- low quartz (SiO₂), P_Si-S_O pair, charge -1: DFT-r2SCAN Bader charge of Si (one atom 2.2 Å from the defect's centre) 3.08 e, Bader charge of O (mean over 2 atoms 2.3 Å from the defect's centre) -1.58 e, Bader charge of O (one atom 2.8 Å from the defect's centre) -1.61 e, Bader charge of O (mean over 2 atoms 3.1 Å from the defect's centre, the lower in value of 2 sorts there) -1.62 e, Bader charge of O (one atom 3.1 Å from the defect's centre, the higher in value of 2 sorts there) -1.56 e, Bader charge of Si (one atom 3.2 Å from the defect's centre) 3.23 e